Simulation summary

At the GGA-PBEsol level, ordered Ba3Mo0.5W0.5O6 (space group #148) (+1% biaxial strain parallel to (10-10)) (remark: doubtful) shows an electron effective mass m* of 1.59 m0.
According to r2SCAN meta-GGA, ordered Zr3Mo0.5W0.5N6 (space group #8) has an electron effective mass m* of 0.95 m0.
At the SCAN level, Ag3NbSe3Te (space group #160) shows an electron effective mass m* of 1.15 m0.
At the r2SCAN meta-GGA level, Pb3Zn5S8 (space group P3m1) (remark: doubtful: the gap is so narrow that the bands may be inverted) shows an electron effective mass m* of 1.81 m0.